Formula & Space group & Theory & Remark & ΔHf [eV/atom] & observed \\
\hline
MgTiInC & P-6m2 & rev-vdW-DF2 & doubtful: it includes the strain energy of another functional's geometry & -0.24 & - \\
CdV2GeO6 & #146 & GGA-PBE & - & -1.82 & - \\
LiCdF3 & Pm-3m & GGA-PBE & - & -2.26 & - \\
SnS2 & #87 & SevenNet-0 (machine-learned potential) & - & -0.31 & SnS2 (P-3m1): formation enthalpy = -153.6 kJ/mol (298 K) \\
CdSbAlS4 & #82 & GGA-PBEsol & - & -0.51 & - \\
SnSi3O8 & #71 & GGA-PBEsol & - & -2.44 & - \\
K2NaGdCl6 & #225 & PBE+U & - & -2.44 & - \\
AgCuPtSn & #216 & WC & - & -0.12 & - \\
Cs4Si3Se3 & #42 & LAK & doubtful: it includes the strain energy of another functional's geometry & -0.54 & - \\
TaSiC2 & #156 & SCAN & doubtful: it includes the strain energy of another functional's geometry & 0.39 & - \\
NbSiC2 & P63mc & GGA-PBE & - & 0.09 & - \\
WSSe & #187 & LDA & doubtful: it includes the strain energy of another functional's geometry & -0.81 & - \\